## Ni3Sb4O6F6 [I-43m, No. 217]
r2SCAN+U results
ΔE_f: -1.9 eV/atom

## Pd3TlPbS2 [R-3m, No. 166]
r2SCAN results
cell volume per atom: 20 Å³ per atom

## 3R-CaGe2
r2SCAN results
cell volume per atom: 24 Å³ per atom

## KAuTe [R32]
r2SCAN results
magnetization M: 0.0 μ_B/atom

## NiCr(BO3)2 [R-3, No. 148]
r2SCAN+U results
bulk modulus: 184 GPa

## ordered Rb0.2Na0.2Li0.6Br [P2_1, No. 4]
PBE results
density ρ: 2.78 g cm⁻³
energy relative to competing phases: 26 meV per atom
atomisation energy per atom: 2.95 eV/atom

## Ca2AuH3 [P-3m1, No. 164]
r2SCAN results
ΔE_f: -0.6 eV/atom

## Na3Al2Sn2Bi [Cmcm]
r2SCAN+rVV10 results
density ρ: 4.44 g cm⁻³
energy relative to competing phases: 73 meV per atom
atomisation energy per atom: 2.73 eV/atom
electronic DOS g(E_F): 0.189 per eV per atom